Simulation summary

At the TASK level, Hf on Ga's site near the interface of amorphous Al2O3 on β-Ga2O3(-201) (2.3 Å deep, β-Ga2O3 side of interface 1) (remark: one site in one model; shallow levels aren't counted) shows a stable charge across the gap of β-Ga2O3 of 1 e.